DFT results

crystal & system & functional & remark & energy released per atom when isolated adatoms aggregate into the cluster (positive if exothermic) [eV] & energy to remove one atom from the cluster as an isolated adatom [eV] & energy per metal atom referenced to the bulk phase of the metal [eV] & E_bind per atom, free-atom reference (positive = stable) [eV] \\
\hline
a 2-atom Ru cluster on α-cristobalite SiO2(101) with 2.4 OSiMe3 and 2.4 OH per nm² & lowest form found, unreacted with the surface & DFT (PBEsol) & the same calculation in r2SCAN+rVV10 missed its lab check; may include a change of the surface itself; an atom lies within the surface; rests on an intact structure that is metastable against reacting with the surface; the flat form isn't level & 1.00 & 2.00 & 5.05 & 2.72 \\